Computed values

| Compound | Symmetry | Functional | Cell volume per atom [Å³ per atom] |
|---|---|---|---|
| InGaPAs | P3m1 | GFN1-xTB (tight binding) | 24.4 |